[DD-RSH-CAM, as a correction to r2SCAN] Ge3Si3AsN7(10-10) surface (P31c, No. 159): E_vac − E_VBM (DD-RSH-CAM, lowest-energy surface) = 6.43 eV, depth of the DD-RSH-CAM conduction band minimum below the vacuum level = 1.99 eV
[DFT (r2SCAN)] Mg5Zr2Rh3 (P4/mmm): formation energy per atom = -0.49 eV/atom
[r2SCAN+U with 0 eV on Mn] wolframite-type MnMoO4 (P2/c), u: Mn 0: O₂ evolution overvoltage = 0.52 V, reaction free energy of the OH* → O* step = 1.75 eV, free energy of adsorption ΔG_ads of OH = 0.83 eV
[r2SCAN+rVV10] Ba4Zn5As4O3(107) surface (I-4m2, No. 119), a different cut (remark: may be polar): surface energy σ = 0.75 J m⁻²
[r2SCAN+U+rVV10] cupric nitrate (Cu(NO3)2) (I41/a, No. 88): net magnetic moment μ = 0.00 μ_B/atom
[DFT (r2SCAN)] Ru2GeSi(001) surface (Pmma, No. 51): r2SCAN E_ads(H2O, molecular) = -0.26 eV
[vdW-DF3-opt2] aluminium sulphide (Al2S3) (R32, No. 155): ρ = 2.45 g/cm³, formation energy with respect to competing phases = 53 meV/atom; vs lab value: Al2S3 (β, P63mc): density 2.47 g/cm³
[hybrid DFT (HSE06)] Gd3SiO5N (Cmc21): calculated energy gap = 4.60 eV
[r2SCAN+rVV10] gallium(III) nitride (GaN) (P4/nmm, No. 129): formation energy per atom = 0.08 eV/atom; vs lab value: GaN (P63mc): formation enthalpy -37.7 kcal/mol (standard heat of formation extracted from N2 equilibrium pressure curve, equilibrium N2 pressure)
[r2SCAN+rVV10] KNaGa2Ti4O12 (P21/m, No. 11): bulk elastic modulus = 80 GPa
[r2SCAN+U] chromium orthoniobate (CrNbO4) (I41md, No. 109), elements: metals: formation energy of the most stable exchange antisite pair = 0.14 eV
[DFT (r2SCAN)] ZnInGaSnN4 (I-4, No. 82): bulk elastic modulus = 159 GPa